Calculated properties

With DFT-HSE06, we obtain for Co2In4Y3 (space group P-6) a volume of 21.4 Å³/atom.
With SevenNet-0 (machine-learned potential), we obtain for AlCd4O7Sc (space group P63/mmc) a volume of 14.4 Å³/atom.